Calculations on tetragonal MgCaSe$_{2}$ (P4/mmm, No. 123) with rev-vdW-DF2 yield a calculated minimum vertical band gap of 1.442 eV. Calculations on rhombohedral FeLaO$_{3}$ with r2SCAN yield a unit-cell edge length a of 5.611 angstrom, a length of lattice vector c of 13.44 angstrom, a calculated density of 6.599 g cm⁻³, a ⟨d$_{NN}$⟩ of 2.088 angstrom and a mean nearest-neighbour (NN) distance of lanthanum for a coordination number of 9 of 2.662 angstrom. Measurements on FeLaO3 (orthorhombic perovskite, Pbnm setting, Pnma) find a density of 6.656 g/cm³ (X-ray density). Calculations on K3Mg2F7 (I4/mmm) with r2SCAN yield a harmonic mean of the directional hole effective masses of 3.546 m0. With HISS+SOC, we obtain for tetragonal Ag$_{2}$BeGeO$_{4}$ (I-4, No. 82) (remark: doubtful) a harmonic mean of the directional hole effective masses of 2.724 m0. With HSE06, we obtain for monoclinic CaSrBa$_{2}$C$_{4}$O$_{12}$ (Pm, No. 6) a calculated minimum vertical band gap of 6.742 eV. Calculations on BaTe3 (Cmcm) with PBEsol yield an enthalpy of formation of -0.79 eV per atom. Calculations on AlB2-type MgB$_{2}$ with LDA yield a DOS near E$_{F}$ (about ±0.2 eV) of 0.230 states/eV per atom and a Fermi-surface average of v$_{F}$ of 8.422 10⁵ m/s. Calculations on hexagonal LiICl$_{2}$ (P6$_{3}$/mmc, No. 194) with PBEsol (remark: doubtful: the cell is unstable against strain in DFT) yield an elastic tensor component C$_{11}$ of 26.63 GPa, an elastic tensor component C$_{12}$ of 10.16 GPa, an elastic tensor component C$_{13}$ of 13.17 GPa, an elastic tensor component C$_{33}$ of 99.03 GPa and an elastic tensor component C$_{44}$ of -5.67 GPa.